Computed values

crystal	symmetry	case	method	remark	result
bond scission of adsorbed CHCCH that gives CHCC* and H* on molybdenum (111)	-	-	harmonic transition-state theory on r2SCAN+rVV10//rev-vdW-DF2	the same calculation in rev-vdW-DF2 missed its lab check on barriers	log10 of the forward rate constant in s⁻¹ (200 °C) 8.1; log10 of the forward rate constant in s⁻¹ (300 °C) 9.1; log10 of the forward rate constant in s⁻¹ (400 °C) 9.8; log10 of the backward rate constant in s⁻¹ (300 °C, per site at unit coverages) 4.1
hexagonal wurtzite AlN with a cation-site Ti fraction of 8.33% and an anion-site C fraction of 8.33%	-	unstressed, disorder represented by a single Al₄₄Ti₄C₄N₄₄ quasirandom cell	DFT-PBEsol	not checked against measurements	lattice constant a 3.146 Å; lattice constant c 4.979 Å
gas-phase ion-pair formation e⁻ + ScMe3 → ScMe2⁺ + CH3⁻ + e⁻	-	-	r2SCAN-D4//ωB97X-D3(BJ)	not checked against measurements	thermochemical threshold energy at 0 K 8.78 eV
clean ruthenium (0001) surface	-	reaction Ru(tmm)(CO)3 → C7H5O3Ru* + H* (by C-H scission; Ru(tmm)(CO)3 = tricarbonyl(trimethylenemethane)ruthenium) at a full inhibitor layer of butylphosphonic acid (bound by BuPO3H2 → PC4H10O3* + ½ H2; 5.7 per nm²), 1.57 nm² surface unit cell, gas-phase pressure of 10 Pa	transition-state theory on r2SCAN+rVV10	not checked against measurements; a surface atom is drawn up, over an unknown barrier; from a constrained structure, not a true saddle; its electronic state is in doubt; the final products' energy is unknown; the reference layer relaxed to a lower form; with estimated vibrations	log10 of the net rate per site in s⁻¹, ignoring competing reactions (150 °C) -94.5; log10 of the net rate per site in s⁻¹, ignoring competing reactions (250 °C) -76.7; log10 of the net rate per site in s⁻¹, ignoring competing reactions (350 °C) -64.5
O vacancy near the interface of m-ZrO₂(001) on a-SiO₂	-	0.2 Å into the monoclinic ZrO2 from interface 1, total charge +1, reaction: H in the O vacancy → the vacancy + H on a nearby anion	HISS	one path at one site in one model; not checked against measurements	reaction energy (final less initial state) 1.95 eV
Be/Si co-substituted wurtzite AlN with cation-site fractions of 4.17% Be and 4.17% Si	-	cell and ions relaxed to zero stress, one Al₄₄Be₂Si₂N₄₈ SQS cell, single ferroelectric domain	r2SCAN+rVV10	this method missed its lab check	piezoelectric constant d33 4.9 pm/V; piezoelectric constant d31 -2.0 pm/V; piezoelectric constant d15 -2.3 pm/V; piezoelectric constant d33,f of a clamped film (along c) 3.79 pm/V
initially bare TiN(100), then modified (added O: 1.4 per nm²)	-	recoil ejection of O from the surface, kick along the outward normal to the O atom, which has 1 O-Ti bond to the surface and is outermost, 0.71 nm² cell at 0 K	r2SCAN molecular dynamics	not checked against measurements	outward kinetic energy left to the O once it has escaped (estimated after a recoil of 8.496 eV) 0.46 eV; outward kinetic energy left to the O once it has escaped (estimated after a recoil of 10.98 eV) 3.22 eV
Ge-terminated Si(001)-(2×1), clean apart from the reaction site, with Ge as the top atomic layer	-	reaction BH* → B* + H* (decomposition of an adsorbed fragment; the group's H moves to a surface Ge atom that is three or more bonds from its site) bridging neighbouring atoms of two dimers in one row (Ge and Ge), 2.36 nm² surface cell	r2SCAN+rVV10	a state with two lone dangling bonds may have a lower, spin-polarized form; its electronic state is in doubt; the reference surface relaxed to a lower form; the surface rearranged as it relaxed	zero-point correction to the reaction energy -0.04 eV
an isolated pair of neutral Si and Cr atoms	-	lowest electronic state found, relative to the separate atoms	scalar-relativistic PBE0	not checked against measurements	interaction energy (0.45 Å apart) 956.7 eV; interaction energy (0.5 Å apart) 710.1 eV; interaction energy (0.6 Å apart) 420.2 eV; interaction energy (0.7 Å apart) 266.9 eV; interaction energy (0.8 Å apart) 169.8 eV; interaction energy (0.9 Å apart) 104.0 eV
product complex of the gas-phase silylation Ru(acac)2(CO)2 + Si2H6 → Ru(SiH3)(acac)(CO)2 + SiH3OC(CH3)(CHC(CH3)(O))	-	singlet; acac: acetylacetonate	r2SCAN-D4//ωB97X-D3(BJ)	not checked against measurements	enthalpy at 298 K relative to the separated reactants -62.4 kJ/mol
a-Ga-Zn-O (cation ratio Ga:Zn = 1:1)	-	Ga atom (neighbours O at 1.86, 1.87, 1.87 and 1.88 Å; nearest metal Ga at 2.84 Å; 4.26 Å from the defect) at an O vacancy (charge +1; the missing O was bonded to 2 Ga and 2 Zn; nearest metals Zn at 1.9 Å, Ga at 2.0 Å, Ga at 2.5 Å, Zn at 2.6 Å and Zn at 3.1 Å)	LAK on r2SCAN geometries	a learned potential made the glass; this form is never the stable one in HSE06	net s spin on the atom (in its PAW sphere) 0.004 electrons; net p spin on the atom (in its PAW sphere) 0.005 electrons; net d spin on the atom (in its PAW sphere) 0.001 electrons
orthorhombic Rh₂Si(101) slab	#62	outer planes as cut: Si/Rh/Rh/Rh at depths of 0.0/0.2/0.5/0.7 Å, number 2 by rising energy of 2 such terminations, which differ deeper down, axes: 5.5 × 3.9 × 7.4 Å	r2SCAN+rVV10//rev-vdW-DF2	not checked against measurements	surface energy 2.62 J/m²